Calculated properties

When C$_{16}$H$_{12}$S$_{2}$ (space group P2$_{1}$) is calculated with SevenNet-l3i5+D3(BJ) (machine-learned potential), the formation enthalpy is -0.04 eV atom⁻¹.

When Sn$_{2}$BiNbO$_{6}$ (space group R3) is calculated with rev-vdW-DF2, the formation enthalpy is -1.85 eV atom⁻¹.

When Ti2WMoCo8 (space group P3m1) is calculated with PBEsol, the formation enthalpy is -0.18 eV atom⁻¹.

When Si$_{2}$S$_{3}$Se (space group P$\bar{1}$) (ordered, space group P$\bar{1}$, 0% unlike pairs) is calculated with rev-vdW-DF2, the formation enthalpy is -0.64 eV atom⁻¹.